## interstitial H in amorphous InGaZnO4 (cooled at 270 K/ps), charge -1, as a hydroxyl whose O is bonded to Zn at 2.15 Å, In at 2.18 Å, In at 2.37 Å, with the next O 1.81 Å from H
r²SCAN results
remark: a learned potential made the glass; this method's wavenumbers just missed their lab check
harmonic O-H stretching frequency: 3479 1/cm
length of the O–H bond: 0.977 Å
net Bader charge of H: 0.59 e

## interstitial H in amorphous In-Ga-Zn oxide (In:Ga:Zn = 1:3:2), charge +1, as a hydroxyl whose O is bonded to Ga at 1.91 Å, Zn at 2.07 Å, with the next O 2.04 Å from H
r²SCAN results
remark: a learned potential made the glass; this method's wavenumbers just missed their lab check
harmonic O-H stretching frequency: 3613 1/cm
length of the O–H bond: 0.971 Å
net Bader charge of H: 0.57 e

## interstitial H in amorphous In-Ga-Zn-O with an In:Ga:Zn atomic ratio of 1:1:4, charge +1 (hydroxyl), O–Zn bond lengths 2.03 and 2.06 Å, O–In 2.33 Å, H to next O 1.7 Å
r²SCAN results
remark: a learned potential made the glass; this method's wavenumbers just missed their lab check
harmonic O-H stretching frequency: 3078 1/cm
length of the O–H bond: 0.997 Å
net Bader charge of H: 0.60 e

## hydrogen interstitial (H_i) in amorphous In-Zn oxide with In:Zn = 1:3, q = -1, hydroxyl with O–Zn = 1.92 Å and O–In = 2.19 Å, next O at 1.88 Å from H
r²SCAN results
remark: a learned potential made the glass; this method's wavenumbers just missed their lab check
harmonic O-H stretching frequency: 3329 1/cm
length of the O–H bond: 0.985 Å
net Bader charge of H: 0.59 e

## hydrogen interstitial (H_i) in amorphous In-Zn oxide with In:Zn = 5:1, -1 charge, hydroxyl H on an O linked to In at 2.18, 2.42, 2.46 Å, next O at 1.86 Å from H
r²SCAN results
remark: a learned potential made the glass; this method's wavenumbers just missed their lab check
harmonic O-H stretching frequency: 3506 1/cm
length of the O–H bond: 0.976 Å
net Bader charge of H: 0.57 e

## hydrogen interstitial (H_i) in amorphous Ga-Zn oxide with Ga:Zn = 1:5, charge state -1, H forms a hydroxyl on an O with two Zn neighbours (1.93, 2.06 Å), nearest other O 1.8 Å from H
r²SCAN results
remark: a learned potential made the glass; this method's wavenumbers just missed their lab check
harmonic O-H stretching frequency: 3281 1/cm
length of the O–H bond: 0.988 Å
net Bader charge of H: 0.59 e

## hydrogen interstitial in a-Ga2O3, charge state -1, H forms a hydroxyl on an O with two Ga neighbours (1.92, 2.06 Å), nearest other O 1.85 Å from H
r²SCAN results
remark: a learned potential made the glass; this method's wavenumbers just missed their lab check
harmonic O-H stretching frequency: 3423 1/cm
length of the O–H bond: 0.981 Å
net Bader charge of H: 0.61 e

## interstitial H in amorphous In-Ga-Zn-O with an In:Ga:Zn atomic ratio of 2:1:3, q = +1, hydroxyl, d(O–Ga) = 2.00 Å, d(O–Zn) = 2.04 Å, d(O–In) = 2.35 Å, d(H···O) = 1.99 Å to the next O
r²SCAN results
remark: a learned potential made the glass; this method's wavenumbers just missed their lab check
harmonic O-H stretching frequency: 3576 1/cm
length of the O–H bond: 0.974 Å
net Bader charge of H: 0.58 e

## interstitial H in amorphous In-Ga oxide (In:Ga = 1:5), charge -1, as a hydroxyl whose O is bonded to Ga at 1.89 Å, Ga at 1.91 Å, with the next O 2.09 Å from H
r²SCAN results
remark: a learned potential made the glass; this method's wavenumbers just missed their lab check
harmonic O-H stretching frequency: 3606 1/cm
length of the O–H bond: 0.972 Å
net Bader charge of H: 0.63 e

## interstitial H in amorphous Ga-Zn oxide (Ga:Zn = 5:1), charge +1, as a hydroxyl whose O is bonded to Ga at 1.89 Å, Ga at 1.92 Å, with the next O 2.17 Å from H
r²SCAN results
remark: a learned potential made the glass; this method's wavenumbers just missed their lab check
harmonic O-H stretching frequency: 3634 1/cm
length of the O–H bond: 0.972 Å
net Bader charge of H: 0.62 e

## interstitial H in amorphous In-Ga-Zn-O with an In:Ga:Zn atomic ratio of 1:2:1, charge state +1, H forms a hydroxyl on an O with two Ga neighbours (1.90, 1.97 Å), nearest other O 2.24 Å from H
r²SCAN results
remark: a learned potential made the glass; this method's wavenumbers just missed their lab check
harmonic O-H stretching frequency: 3634 1/cm
length of the O–H bond: 0.971 Å
net Bader charge of H: 0.59 e

## interstitial H in amorphous In-Sn-Zn-O with an In:Sn:Zn atomic ratio of 3:1:2, q = +1, hydroxyl with O–Sn = 2.06 Å and O–In = 2.20 Å, next O at 1.6 Å from H
r²SCAN results
remark: a learned potential made the glass; this method's wavenumbers just missed their lab check
harmonic O-H stretching frequency: 2808 1/cm
length of the O–H bond: 1.010 Å
net Bader charge of H: 0.63 e

## interstitial H in amorphous In-Ga-Zn oxide (In:Ga:Zn = 1:3:6), charge -1, as a hydroxyl whose O is bonded to Zn at 1.96 Å, Zn at 2.02 Å, Zn at 2.30 Å, with the next O 1.82 Å from H
r²SCAN results
remark: a learned potential made the glass; this method's wavenumbers just missed their lab check
harmonic O-H stretching frequency: 3505 1/cm
length of the O–H bond: 0.974 Å
net Bader charge of H: 0.60 e

## interstitial H in amorphous In-Ga-Zn oxide (In:Ga:Zn = 5:1:6), charge -1, as a hydroxyl whose O is bonded to Ga at 1.84 Å, with the next O 1.58 Å from H
r²SCAN results
remark: a learned potential made the glass; this method's wavenumbers just missed their lab check
harmonic O-H stretching frequency: 2785 1/cm
length of the O–H bond: 1.010 Å
net Bader charge of H: 0.62 e

## interstitial H in amorphous In-Ga-Sn oxide (In:Ga:Sn = 4:1:1), charge -1, as a hydroxyl whose O is bonded to Sn at 2.15 Å, In at 2.24 Å, In at 2.26 Å, with the next O 2.74 Å from H
r²SCAN results
remark: a learned potential made the glass; this method's wavenumbers just missed their lab check
harmonic O-H stretching frequency: 3114 1/cm
length of the O–H bond: 0.991 Å
net Bader charge of H: 0.48 e

## hydrogen interstitial in a-In2O3, charge state +1, H forms a hydroxyl on an O with two In neighbours (2.10, 2.27 Å), nearest other O 1.74 Å from H
r²SCAN results
remark: a learned potential made the glass; this method's wavenumbers just missed their lab check
harmonic O-H stretching frequency: 3349 1/cm
length of the O–H bond: 0.981 Å
net Bader charge of H: 0.59 e

## hydrogen interstitial (H_i) in amorphous Ga-Zn oxide with Ga:Zn = 2:1, charge state -1, H forms a hydroxyl on an O with two Ga neighbours (2.00, 2.03 Å), nearest other O 2.35 Å from H
r²SCAN results
remark: a learned potential made the glass; this method's wavenumbers just missed their lab check
harmonic O-H stretching frequency: 3724 1/cm
length of the O–H bond: 0.967 Å
net Bader charge of H: 0.57 e

## interstitial H in amorphous In-Ga-Zn-O with an In:Ga:Zn atomic ratio of 3:1:2, charge -1 (hydroxyl), O–In bond lengths 2.13 and 2.14 Å, O–Zn 2.36 Å, H to next O 1.58 Å
r²SCAN results
remark: a learned potential made the glass; this method's wavenumbers just missed their lab check
harmonic O-H stretching frequency: 2950 1/cm
length of the O–H bond: 1.003 Å
net Bader charge of H: 0.63 e

## hydrogen interstitial (H_i) in amorphous Ga-Zn oxide with Ga:Zn = 1:1, -1 charge, hydroxyl H on an O linked to Zn at 1.99, 2.03, 2.10 Å, next O at 1.6 Å from H
r²SCAN results
remark: a learned potential made the glass; this method's wavenumbers just missed their lab check
harmonic O-H stretching frequency: 2872 1/cm
length of the O–H bond: 1.007 Å
net Bader charge of H: 0.62 e

## interstitial H in amorphous In-Ga-Zn oxide (In:Ga:Zn = 10:1:1), charge -1, as a hydroxyl whose O is bonded to In at 2.08 Å, In at 2.20 Å, In at 2.58 Å, with the next O 1.57 Å from H
r²SCAN results
remark: a learned potential made the glass; this method's wavenumbers just missed their lab check
harmonic O-H stretching frequency: 3102 1/cm
length of the O–H bond: 0.990 Å
net Bader charge of H: 0.62 e

## interstitial H in amorphous In-Ga-Zn-O with an In:Ga:Zn atomic ratio of 2:3:1, charge state -1, present as –OH, cation shell of O: Ga (2.01 Å), Zn (2.05 Å), Ga (2.14 Å), second O neighbor of H at 1.75 Å
r²SCAN results
remark: a learned potential made the glass; this method's wavenumbers just missed their lab check
harmonic O-H stretching frequency: 3048 1/cm
length of the O–H bond: 1.000 Å
net Bader charge of H: 0.63 e

## interstitial H in amorphous In-Ga oxide (In:Ga = 3:1), charge -1, as a hydroxyl whose O is bonded to Ga at 1.90 Å, In at 2.09 Å, with the next O 2.16 Å from H
r²SCAN results
remark: a learned potential made the glass; this method's wavenumbers just missed their lab check
harmonic O-H stretching frequency: 3617 1/cm
length of the O–H bond: 0.972 Å
net Bader charge of H: 0.61 e

## hydrogen interstitial (H_i) in amorphous Ga-Zn oxide with Ga:Zn = 1:2, +1 charge, hydroxyl H on an O linked to Zn at 2.04, 2.05, 2.12 Å, next O at 1.89 Å from H
r²SCAN results
remark: a learned potential made the glass; this method's wavenumbers just missed their lab check
harmonic O-H stretching frequency: 3449 1/cm
length of the O–H bond: 0.979 Å
net Bader charge of H: 0.58 e

## interstitial H in amorphous In-Ga-Zn oxide (In:Ga:Zn = 2:1:2), charge +1, as a hydroxyl whose O is bonded to In at 2.12 Å, Zn at 2.15 Å, In at 2.34 Å, with the next O 1.58 Å from H
r²SCAN results
remark: a learned potential made the glass; this method's wavenumbers just missed their lab check
harmonic O-H stretching frequency: 2886 1/cm
length of the O–H bond: 1.005 Å
net Bader charge of H: 0.63 e